DFT results

| Compound | System | Functional | Remark | Result |
|---|---|---|---|---|
| clean Ru(0001) | reaction Hf(OiPr)4 → C12H27HfO4* + H* (by C-H scission; Hf(OiPr)4 = tetraisopropoxohafnium) at a full inhibitor layer of butanethiol (bound by BuSH → C4H9S* + ½ H2; 5.7 per nm²), 1.57 nm² cell | r2SCAN+rVV10 | not checked against measurements; from a constrained structure, not a true saddle; the inhibitors move aside, over an unknown barrier | energy of the transition state with respect to the separated reactants 2.81 eV; energy barrier with respect to the adsorbed state 3.66 eV; increase in TS energy caused by the inhibitor, relative to the uninhibited surface, each at its best site 5.61 eV |
| substitutional N at the O site in a-InGaZnO with In:Ga:Zn = 2:1:2 | at an O site originally bonded to Zn at 2.03 Å, Zn at 2.08 Å, In at 2.11 Å, In at 2.25 Å | HISS | a learned potential made the glass; not checked against measurements, and a related check on crystals missed; a single hole may be bound too weakly; one site in one model | donor ionization energy (0/+1) 1.36 eV; (-1/0) charge transition level below the CBM 0.98 eV; (0/+1) charge transition level above the VBM 1.95 eV; acceptor ionization energy (-1/0) 2.32 eV |
| cleavage of the WHCl4–H bond in gas-phase WH2Cl4 | - | CCSD(T)//ωB97X-D3(BJ) | not checked against measurements | bond dissociation energy at 0 K 2.02 eV |
| zero-bias MIM junction of FE HfO2(001) (Pca2_1) with Nb(110) on both sides | 8 cation planes thick, bcc Nb strained to fit the film, abrupt single-domain model, polarization counted from cubic fluorite | RPBE on r2SCAN+rVV10 geometries | the same calculation in HSE06 missed its lab check | n-type Schottky barrier with polarisation pointing away from the interface 1.41 eV; Φ_n (P pointing toward the interface) 1.64 eV; E_F − E_V at the interface that the polarisation points away from 3.19 eV; hole barrier Φ_h at the interface with positive bound polarization charge 2.95 eV |
| Si3N4(0001) (β phase, NH2: 6.0 nm⁻², NH: 6.0 nm⁻²) | C atom (in C12H27HfO3; bonded to O and 3 C; one of 3 alike) of the adsorbed product of the step N-H* + Hf(OtBu)4 → N-Hf(OtBu)3* + tBuOH, coverage 0.67 per nm² | PBEsol ΔSCF on r2SCAN+rVV10 geometries | not checked against measurements; the product may have lower forms | core-level C 1s binding-energy shift (relative to C bonded to O and 3 C in gaseous Hf(OtBu)4) -1.10 eV |
| SiO2(101) (α-cristobalite, single SiOH: 4.9 nm⁻²) | O atom (in Cl2H2MoNO; bonded to Mo) of the adsorbed product of the step O-MoOCl3* + NH3 → O-MoOCl2(NH2)* + HCl (earlier: MoOCl4 binds at O-H and loses Cl as HCl), coverage 0.61 per nm² | HSE06 ΔSCF on r2SCAN+rVV10 geometries | its lab check passed, but had no case like this; the product may have lower forms | O 1s core-level binding energy (CLBE, from the surface's pre-adsorption vacuum level, aligned to one measured peak) 538.19 eV; ΔE_B(O 1s) relative to the substrate line 0.24 eV |
| amorphous In-Ga-Zn oxide (In:Ga:Zn = 4:1:1) | O atom (bonded to 2 In and 1 Zn; to 3 In and 1 Zn without the defect; 3.65 Å from the defect) at interstitial H (charge -1; as a hydroxyl; nearest metals Ga at 2.4 Å, In at 2.6 Å, In at 2.7 Å, In at 2.8 Å and In at 3.2 Å) | r2SCAN | such values missed their lab check; a learned potential made the glass; metals trap two of the electrons, and in HSE06 such forms are almost never as stable as charge +1; includes a lasting rearrangement of the glass | ¹⁷O quadrupole coupling constant (C_Q) 2.65 MHz; asymmetry η_Q of the quadrupole coupling tensor 0.40 |
| reaction Rh(MeCp)(chd)(g) + 1/2 chd(g) → Rh(s) + 5/2 C6H6(g) + 2 H2(g) | chd: 1,3-cyclohexadiene | ωB97M-V with measured sublimation enthalpies | this method missed its lab check | 298 K reaction enthalpy -0.96 eV |
| substitutional Cl at the O site in a-InGaZnO with In:Ga:Zn = 5:1:6 | mean over sites | HISS | a learned potential made the glass; not checked against measurements | reaction energy for filling the oxygen vacancy with ½Cl2 (charge state 0 → +1, Fermi level at the CBM, negative if favorable) -1.73 eV; reaction energy for filling the oxygen vacancy with ½Cl2 (charge state +2 → +1, Fermi level at the CBM, negative if favorable) -2.16 eV |
| MoOCl4/Mo5Si3(110) (Si-terminated) | - | optB88-vdW//rev-vdW-DF2 | the same calculation in rev-vdW-DF2 missed its lab check on binding energies | harmonic Gibbs free energy of adsorption at 10 Pa and 200 °C -1.91 eV; harmonic Gibbs free energy of adsorption at 10 Pa and 300 °C -1.62 eV; harmonic Gibbs free energy of adsorption at 10 Pa and 400 °C -1.33 eV |
| zinc-blende SiGe | silicon interstitial, an ordered alloy, charge +1, spin 1/2, about C1 symmetry, nucleus: Ge with 5 Si at 2.39 to 2.76 Å and 2 Ge at 2.49 to 2.77 Å, part of the defect, 2.39 Å from the atom with the most spin | HSE06 | this charge is never the stable one; sensitive to the k-mesh; rough, as it's sensitive to the k-mesh; the isotropic part lacks core polarization | smallest-magnitude principal value of the ⁷³Ge hyperfine tensor -7.67 MHz; ⁷³Ge hyperfine principal value A_2 (ordered by magnitude) 9.98 MHz; ⁷³Ge A-tensor eigenvalue of largest magnitude 11.9 MHz |
| amorphous In-Ga-Zn oxide (In:Ga:Zn = 2:1:1) | O atom (neighbours Ga at 1.88 Å (which has 4 O), Zn at 1.94 Å (4 O), Zn at 2.14 Å (4 O), Zn at 2.20 Å (4 O)), defect-free, quenched sample 4, 1 eV broadening, energy scale calibrated to ZnO's measured peak | r2SCAN with half a core hole | such values missed their lab check; a learned potential made the glass | O K-edge XAS peak position (5th of 5 peaks) 547.1 eV |